Computed values

Formula & Space group & Functional & Result \\
\hline
YNiMnZn & R3m & HSE & N(E) within ~0.2 eV of E_F 0.440 states/eV per atom; DOS spin polarization near E_F 9.29 %; maximum local spin moment 4.261 μ_B \\
Ba1 Mg2 Zn1 & R3m, no. 160 & r²SCAN & basal-plane ρλ 15.46 10⁻¹⁶ Ω m²; ρ_0λ along c 33.87 10⁻¹⁶ Ω m² \\
Cs4Cd2SnSi & Amm2 & HSE & cell volume per atom 44.8 Å3/atom \\
Al1 Mg1 Ni1 Pt1 & F4̄3m, no. 216 & HSE & wavenumber of the lowest-lying optical phonon at the Brillouin zone centre (negative if imaginary) 124.9 cm-1 \\